Computed values

## 2H-aluminum nitride, titanium–zinc defect pair (Ti(Al)–Zn(Al)), charge -1, spin 1/2, about Cs symmetry, nucleus: Al with 4 N at 1.85 to 1.90 Å, 3.19 Å from the atom with the most spin, mean of 2 alike
PBEsol on HSE06 geometries results
remark: the isotropic part lacks core polarization
isotropic ²⁷Al hyperfine coupling a: 13.9 MHz
axial ²⁷Al hyperfine coupling b (A∥ = a + 2b): 1.05 MHz